Calculated properties

When the reaction MoO2Br* + H2 → MoHOBr(OH)* on amorphous SiO2 with 4.1 OH per nm², carrying the product of O-H* + MoO2Br2 → O-MoO2Br* + HBr (1.45 nm² cell, gas at 10 Pa) is calculated with transition-state theory on ωB97M-V//r2SCAN+rVV10 (remark: not checked against measurements; a lower path may exist; one patch of a glass that a learned potential made; the product can fall back, so it assumes a further step that takes 1 s; the slab has a lower form; with estimated vibrations), the log10 of the site-normalised net rate (s⁻¹) at 150 °C, parallel reactions not considered is -14.9, the log10 of the site-normalised net rate (s⁻¹) at 250 °C, parallel reactions not considered is -11.6, the log10 of the site-normalised net rate (s⁻¹) at 350 °C, parallel reactions not considered is -10.9 and the log10 of the site-normalised net rate (s⁻¹) at 450 °C, parallel reactions not considered is -11.0.
When the reaction [C4H10O3P]* + Mo(PhEt)2 → [C4H10O3P]Mo(PhEt)* + PhEt (Mo(PhEt)2 = bis(ethylbenzene)molybdenum) at a full inhibitor layer of butylphosphonic acid (bound by BuPO3H2 → PC4H10O3* + ½ H2; 5.9 per nm²), less one molecule per cell, on bare Mo(110) surface (10 Pa gas pressure, 1.54 nm² cell) is calculated with transition-state theory on r2SCAN+rVV10 (remark: not checked against measurements; from a constrained structure, not a true saddle; its electronic state is in doubt; the final products' energy is unknown; the reference layer relaxed to a lower form; with estimated vibrations), the log10 of the site-normalised net rate (s⁻¹) at 150 °C, parallel reactions not considered is -57.8, the log10 of the site-normalised net rate (s⁻¹) at 250 °C, parallel reactions not considered is -47.2 and the log10 of the site-normalised net rate (s⁻¹) at 350 °C, parallel reactions not considered is -39.9.
We ran transition-state theory on optB88-vdW//r2SCAN+rVV10 on the reaction TiCl4 → TiCl3* + Cl* on amorphous HfO2 with 6.7 OH/nm² (10 Pa gas pressure, 1.19 nm² cell) (remark: r2SCAN+rVV10 missed its lab check on sticking probabilities; a lower path may exist; a proton moves first, over the path's highest saddle; includes a surface proton's move; one patch of a glass that a learned potential made; other bonds change too; the adsorbed molecule has a nearly broken bond; the product can fall back, so it assumes a further step that takes 1 s) and found that its log10 of the site-normalised net rate (s⁻¹) at 150 °C, parallel reactions not considered is -4.8, its log10 of the site-normalised net rate (s⁻¹) at 250 °C, parallel reactions not considered is -3.9, its log10 of the site-normalised net rate (s⁻¹) at 350 °C, parallel reactions not considered is -3.4 and its log10 of the site-normalised net rate (s⁻¹) at 450 °C, parallel reactions not considered is -4.3.
When the reaction Hf(OtBu)4 → C16H35HfO4* + H* (by C-H scission; Hf(OtBu)4 = tetrakis(tert-butoxo)hafnium) at a full inhibitor layer of butylphosphonic acid (bound by BuPO3H2 → PC4H10O3* + ½ H2; 5.4 per nm²) on bare W(110) surface (10 Pa gas pressure, 1.48 nm² cell) is calculated with transition-state theory on rev-vdW-DF2//r2SCAN+rVV10 (remark: not checked against measurements; a surface atom is drawn up, over an unknown barrier; from a constrained structure, not a true saddle; the final products' energy is unknown; with estimated vibrations), the log10 of the site-normalised net rate (s⁻¹) at 150 °C, parallel reactions not considered is -95.5, the log10 of the site-normalised net rate (s⁻¹) at 250 °C, parallel reactions not considered is -78.7 and the log10 of the site-normalised net rate (s⁻¹) at 350 °C, parallel reactions not considered is -67.2.
We ran transition-state theory on r2SCAN+rVV10 on the reaction [C2H3O2]* + TiCl4 → Cl* + [C2H3O2]TiCl3* at a full inhibitor layer of acetic acid (bound by AcOH → C2H3O2* + ½ H2; 7.6 per nm²) on bare Ru(0001) surface (10 Pa gas pressure, 1.57 nm² cell) (remark: not checked against measurements; a chelated product may be lower; a product has no bond to the surface, and might desorb; the adsorbed precursor is ionized, so this holds only at about one per cell; with estimated vibrations) and found that its log10 of the site-normalised net rate (s⁻¹) at 150 °C, parallel reactions not considered is -15.1, its log10 of the site-normalised net rate (s⁻¹) at 250 °C, parallel reactions not considered is -12.3 and its log10 of the site-normalised net rate (s⁻¹) at 350 °C, parallel reactions not considered is -10.4.
We ran transition-state theory on r2SCAN+rVV10 on the reaction O-H* + MoO2Br2 → O-MoO2Br* + HBr at a full inhibitor layer of aniline (bound by aniline + OH* → C6H6N* + H2O; 4.5 per nm²) on amorphous Al2O3 with 7.2 OH/nm² (10 Pa gas pressure, 1.11 nm² cell) (remark: not checked against measurements; from a constrained structure, not a true saddle; one patch of a glass that a learned potential made; the slab has a lower form; the top may be a constrained point on the way into the layer; with estimated vibrations) and found that its log10 of the site-normalised net rate (s⁻¹) at 250 °C, parallel reactions not considered is -14.3, its log10 of the site-normalised net rate (s⁻¹) at 400 °C, parallel reactions not considered is -11.4 and its log10 of the site-normalised net rate (s⁻¹) at 550 °C, parallel reactions not considered is -9.4.
We ran transition-state theory on optB88-vdW//r2SCAN+rVV10 on the reaction HfCp2Me2 → Hf(C5H5)2Me* + Me* (HfCp2Me2 = bis(cyclopentadienyl)dimethylhafnium) on amorphous Ta2O5 with 4.7 OH/nm² (10 Pa gas pressure, 1.27 nm² cell) (remark: r2SCAN+rVV10 missed its lab check on sticking probabilities; one patch of a glass that a learned potential made; the product can fall back, so it assumes a further step that takes 1 s; the slab has a lower form; with estimated vibrations) and found that its log10 of the site-normalised net rate (s⁻¹) at 150 °C, parallel reactions not considered is 2.4, its log10 of the site-normalised net rate (s⁻¹) at 250 °C, parallel reactions not considered is 0.3, its log10 of the site-normalised net rate (s⁻¹) at 350 °C, parallel reactions not considered is -2.2 and its log10 of the site-normalised net rate (s⁻¹) at 450 °C, parallel reactions not considered is -4.0.
We ran transition-state theory on HSE06-D3(BJ)//r2SCAN+rVV10 on the reaction O-H* + MoO2Cl2 → O-MoO2Cl* + HCl at a full inhibitor layer of acetic acid (bound by AcOH + OH* → C2H3O2* + H2O; 4.1 per nm²), less one molecule per cell, on amorphous TiO2 with 4.1 OH/nm² (10 Pa gas pressure, 1.46 nm² cell) (remark: not checked against measurements; one patch of a glass that a learned potential made; with estimated vibrations) and found that its log10 of the site-normalised net rate (s⁻¹) at 250 °C, parallel reactions not considered is 3.2, its log10 of the site-normalised net rate (s⁻¹) at 400 °C, parallel reactions not considered is 2.3 and its log10 of the site-normalised net rate (s⁻¹) at 550 °C, parallel reactions not considered is 1.8.